Simulation summary

HSE06 predicts that Ti2CN4 [P-3m1, #164] (at the lattice parameters of Hf2CN4) has a computed band gap of 1.64 eV.

PBEsol gives SrAu2SiSSe3 [P1] (on the lattice of SrAg2SiSSe3) a lowest optical phonon at the zone centre (negative if imaginary) of 29.01 cm⁻¹.

DD-r2SCANH gives SnSi3O8 [Pmmm, #47] (at the lattice parameters of GeSi3O8) a computed smallest direct gap of 8.296 eV.

HSE06 gives MnFe2Co3 [P4/mmm] (-1.2% biaxial strain in the (110) plane) a volume of 11.7 Å³/atom.

PBEsol predicts that Ba2N2I [C2/c, #15] has a volume of 25.9 Å³/atom.

PET-OMat-S (machine-learned potential) gives MgRb2CsI5 [Immm, #71] an energy of formation of -1.47 eV/atom.

SOGGA gives Cu3Rh2 [I4/mmm, #139] a computed band gap of 0.00 eV.

r2SCAN-L gives TaHfCSb [P-6m2, #187] a volume of 16.6 Å³/atom.

LDA predicts that GaBr2I [C2/m] has a lowest optical phonon at the zone centre (negative if imaginary) of 26.90 cm⁻¹.

PBEsol gives RbPbSbBr4Cl2 [C2] (remark: doubtful) a hole mass (harmonic mean over directions) of 3.206 m_e.

LDA gives ZnMnHg2S2Se2 [P1, #1] (+3% biaxial strain parallel to (001)) a net moment of 0.00 μB/atom.

MACE-MPA-0 (machine-learned potential) gives ZrHfO [P3m1, #156] a volume of 15.8 Å³/atom.